Simulation summary

| Crystal | Space group | System | Theory | Lowest optical phonon at the zone centre (negative if imaginary) [cm⁻¹] |
|---|---|---|---|---|
| MgCdSeTe | No. 160 | +2% equibiaxial strain in (10-10) | DFT (PBEsol) | 39.29 |
| HgWO4 | I41/a | - | DFT (r2SCAN) | 67.82 |
| ZrTiSn<sub>2</sub>S<sub>8</sub> | No. 12 | - | PET-OMAD-S (machine-learned potential) | 34.67 |
| Rb<sub>2</sub>CaSnTe<sub>4</sub> | No. 121 | - | PET-OMAD-S+D3(BJ) (machine-learned potential) | 42.00 |
| La<sub>2</sub>Ru<sub>3</sub>CoIn<sub>4</sub> | No. 115 | - | PET-OMat-S (machine-learned potential) | -41.87 |
| CdHg3ZnTe5 | R3m | - | MACE-MPA-0+D3(BJ) (machine-learned potential) | 17.09 |
| In2Ga2AsSb3 | R-3m | - | DFT (PBEsol) | 38.33 |
| Ru<sub>3</sub>Ga<sub>2</sub>B<sub>2</sub> | No. 65 | - | hybrid DFT (HSE06) | 43.17 |
| CaPb<sub>2</sub>Te<sub>3</sub> | No. 71 | - | PET-OMat-S (machine-learned potential) | 36.21 |
| K<sub>6</sub>OSe<sub>2</sub> | No. 164 | - | MACE-MPA-0 (machine-learned potential) | -40.27 |
| Li<sub>2</sub>ZnBr<sub>2</sub>I<sub>2</sub> | No. 1 | - | PET-MAD-S 1.6 (machine-learned potential) | 47.70 |
| WIr<sub>4</sub>Ag<sub>3</sub> | No. 139 | - | DFT (PBEsol) | 84.42 |
| CsAu<sub>2</sub>PO<sub>4</sub> | No. 121 | - | SevenNet-0 (machine-learned potential) | -82.23 |
| Ba<sub>2</sub>PtCuSb<sub>2</sub> | No. 187 | - | DFT (PBEsol) | 38.86 |
| Zr<sub>4</sub>Co<sub>5</sub>Ag<sub>3</sub>Sn<sub>4</sub> | No. 215 | - | PET-OMat-S (machine-learned potential) | 29.73 |
| Sc<sub>2</sub>FeAl<sub>4</sub>Ge<sub>2</sub> | No. 139 | - | MACE-MPA-0 (machine-learned potential) | 91.54 |
| C<sub>7</sub>H<sub>10</sub>O<sub>5</sub> | No. 4 | at 6 GPa | rVV10 | 63.53 |
| TaFe<sub>4</sub>Au | No. 216 | - | EAM (force field) | 114.4 |
| AsSeCl | No. 11 | - | MACE-MPA-0+D3(BJ) (machine-learned potential) | 52.52 |
| HgZn3Se3Te | P3m1 | - | PET-OMat-S (machine-learned potential) | 22.85 |
| HgIn<sub>7</sub> | No. 225 | - | SevenNet-l3i5 (machine-learned potential) | -36.39 |
| IrNi2Cu2 | Imm2 | - | MACE-MPA-0 (machine-learned potential) | 84.07 |
| Co<sub>4</sub>Pd<sub>3</sub>Cu | No. 71 | - | EAM (force field) | 112.5 |
| V<sub>5</sub>CrRu<sub>4</sub> | No. 123 | - | MACE-MPA-0 (machine-learned potential) | 62.55 |